Calculated properties

Task: estimate the PET-OMat-S (machine-learned potential) result for a neutral Sb-on-La antisite defect (Sb(La)) in LaBa₂SbO₆ [No. 148] (40-atom simulation cell, with respect to the elemental phases).
Answer: E_form 5.99 eV

Q: What does SCAN give for Ga₆P₃Sb₂As [No. 6] (remark: doubtful: it includes the strain energy of another functional's geometry)?
A: The mixing energy relative to Ga₂PAs and Ga₂PSb in the Pm structure is 15.45 meV per atom.

Task: estimate the DFT (PBE) result for the neutral Cl vacancy (V(Cl)) in halite (sodium chloride) (32-site supercell, μ_Na at the Na-rich limit) (remark: doubtful: it includes the strain energy of another functional's geometry).
Answer: E_form 0.90 eV

Q: What does DFT (PBEsol) give for the (001) surface of lautite (CuAsS) [Pnma] (10.7 Å film)?
A: The near-Fermi-level density of states (DOS, window half-width ≈ 0.2 eV) is 0.425 states/eV per atom.

Q: What does PET-OMAD-S (machine-learned potential) give for NbW2CN2 [C2] (remark: without LO-TO splitting)?
A: The highest optical phonon frequency at Γ is 660 cm^-1.

Q: What does HSE06@PBE give for the (010) surface of SiGe [Imm2] (7.9 Å film, hydrogen-capped)?
A: The computed Eg is 1.80 eV.
As measured, Si0.5Ge0.5 (alloy, amorphous) has an optical gap of 1.43 eV (film, hydrogenated a-Si,Ge:H, about 50 at.% Ge, magnetron sputtered, Tauc plot).

Task: estimate the PET-OMat-S (machine-learned potential) result for the (1 1 0) facet of niobium phosphide (NbP) [No. 109] (film thickness 8.2 Å).
Answer: γ_surf 2.15 J/m2

Task: estimate the DFT (r2SCAN) result for zinc-blende GaAs [F-43m].
Answer: lattice parameter a 5.667 Å, volumetric mass density 5.278 g/cm^3, mean nearest-neighbor separation 2.454 Å and minimum nearest-neighbour distance 2.454 Å
Experimentally, GaAs (F-43m) has a = 5.6 Å and a density of 5.32 g/cm³ (semi-insulating).